AgAuTe2 (Immm) was studied in r2SCAN+rVV10, where its calculated energy band gap equals 0.00 eV. Within r2SCAN+U+rVV10, FeCrO2Br2 (Pmm2) is found to have a calculated energy band gap of 1.35 eV. CrThO<sub>4</sub>(IO<sub>3</sub>)<sub>2</sub> (P2<sub>1</sub>2<sub>1</sub>2<sub>1</sub>) was studied in DFT-r2SCAN, where its calculated energy band gap equals 2.95 eV. Within DFT-r2SCAN, AgTaP2O6(P2O7) (P212121) is found to have a calculated energy band gap of 2.36 eV. AgIn3Sb2Te2 (P-4m2) was studied in DFT-HSE06, where its calculated energy band gap equals 0.45 eV. Ca<sub>2</sub>AuBi (P4/mmm) was studied in DFT-HSE06, where its calculated energy band gap equals 0.00 eV. CuNi<sub>2</sub>TeO<sub>6</sub> (P1) was studied in r2SCAN+U, where its calculated energy band gap equals 0.77 eV. Within DFT-HSE06, YNb<sub>3</sub>(PO<sub>4</sub>)<sub>6</sub> (R3) is found to have a calculated energy band gap of 4.60 eV. C20H16Cl4 (P-1) was studied in DFT-HSE06, where its calculated energy band gap equals 4.72 eV. NiSe (nickel monoselenide) (P4<sub>2</sub>/mnm) was studied in DFT-r2SCAN, where its calculated energy band gap equals 0.00 eV. Within DFT-r2SCAN, HfWMn2 (P4/mmm) is found to have a calculated energy band gap of 0.00 eV. monoclinic RuLa2Ba4SbO12 (C2/m, monoclinic) was studied in DFT-HSE06, where its calculated energy band gap equals 2.84 eV. Within DFT-HSE06, SrPtH<sub>3</sub> (C2/c) is found to have a calculated energy band gap of 2.14 eV. tetragonal Ba2InO6Zr (P4/mmm) was studied in DFT-r2SCAN, where its calculated energy band gap equals 0.00 eV. Ba2SiTe2Se2 (P21/m) was studied in DFT-HSE06, where its calculated energy band gap equals 2.30 eV. Li<sub>6</sub>ReO<sub>6</sub> (P-1) was studied in DFT-HSE06, where its calculated energy band gap equals 1.55 eV.